Calculated properties

rev-vdW-DF2 gives the reaction MoO2Cl2* → MoOCl2* + O* on Mo(110) precovered with 6.2 O per nm² (1.12 nm² cell) (remark: this method missed its lab check on clean surfaces' barriers; the layer rearranges into a higher form than its reference, and a lower one may exist; an adsorbed state may be short-lived) a reverse activation barrier from the separately adsorbed products of 0.62 eV.